Calculated properties

- the reaction CH3CHCH* → CH2CHCH* + H* on Al-terminated Ni2Al3(10-11): r2SCAN+rVV10//rev-vdW-DF2 (remark: not checked against measurements) reaction energy (each species adsorbed separately) -0.36 eV
- the reaction cyclo[C(CH3)N(CH3)SiHN(CH3)]* → SiHN(C(CH3)(NCH3))(CH3)* on Ni(111): harmonic transition-state theory on r2SCAN+rVV10//rev-vdW-DF2 (remark: the same calculation in rev-vdW-DF2 missed its lab check on barriers; a lower path, on which other bonds change too, may exist) log10 of the forward rate constant in s⁻¹ (200 °C) 10.7, log10 of the forward rate constant in s⁻¹ (300 °C) 11.0, log10 of the forward rate constant in s⁻¹ (400 °C) 11.3, log10 of the backward rate constant in s⁻¹ (300 °C) 6.3
- B1 PbS, C_i: DD-RSH-CAM (remark: a lower state may be missing; a charge may not be stable; a further charge may be stable; this method missed its lab check) highest stable charge 4 e, lowest stable charge -2 e
- zinc-blende GaP, Ta_Ga, most stable configuration of each charge state: HSE06 hybrid DFT (remark: the spin is unsure; not checked against measurements) change in formation energy at a hydrostatic volume change of -1.5% (charge -1, Fermi level at the valence band top) 49 meV, change in formation energy at a hydrostatic volume change of +1.5% (charge -1, Fermi level at the valence band top) -48 meV, change in formation energy at -2% biaxial strain in the (001) plane in the most favourable orientation (charge -1, Fermi level at the valence band top) -84 meV, change in formation energy at -1% strain under uniaxial stress along [110] in the most favourable orientation (charge -1, Fermi level at the valence band top) -59 meV, change in formation energy at +1% strain under uniaxial stress along [110] in the most favourable orientation (charge -1, Fermi level at the valence band top) -70 meV
- Rh_Si defect in the topmost plane of the Si-terminated (011) surface of PtSi, axis convention b < a < c, Rh relaxes away from the substitutional site: rev-vdW-DF2 height of Rh above the clean surface's top atoms -1.95 Å, displacement of Rh from the lattice site 1.95 Å, distance from Rh to the nearest Si 2.23 Å, distance from Rh to the nearest Pt 2.64 Å, Bader charge of Rh -0.83 e, largest displacement of a host atom 1.02 Å
- gaseous Sn(dmamp), name: (1-dimethylamino-2-methyl-2-propoxo)tin: binary-encounter-Bethe (BEB) theory on G0W0 levels//ωB97X-D3(BJ) (remark: not checked against measurements) total electron-impact ionization cross section at 50 eV 25.3 Å², total electron-impact ionization cross section at 70 eV 26.4 Å², total electron-impact ionization cross section at 100 eV 25.3 Å², total electron-impact ionization cross section at 200 eV 19.8 Å², total electron-impact ionization cross section at 500 eV 11.5 Å², total electron-impact ionization cross section at 1000 eV 6.93 Å²
- alpha-quartz SiO2 (space group P3221), C on O's site next to a vacancy of O, net spin 1 μB at charge +1 and 2 μB at charge 0: HISS (remark: the spin is unsure; a lower electronic state was found; the carrier changes its orbital on the way; such barriers missed their lab check, and real ones can be far lower) Marcus capture barrier (electron capture at charge +1) 0.30 eV, Marcus capture barrier (hole capture at charge 0) 0.28 eV
- rhombohedral perovskite LaAlO3, Sr_La, spin-polarized, total moment 1 μB at charge state 0 and 0 μB at charge state -1: DD-r2SCAN (remark: from an extrapolated curve; such values missed their lab check) relaxation energy (charge 0, from the geometry of charge -1) 0.88 eV, Huang Rhys factor (charge 0, from the geometry of charge -1) 24